DFT results

Al8 S1 Se5 Te2 [Pm], ε = +4.5% along [100], all other strain components zero | PBE+D3(BJ) | theoretical minimum vertical band gap: 1.105 eV